DFT results

## InGaAl2O6 (Pm)
PBE+D3(BJ) results
remark: doubtful: it includes the strain energy of another functional's geometry
enthalpy of formation: -2.10 eV atom⁻¹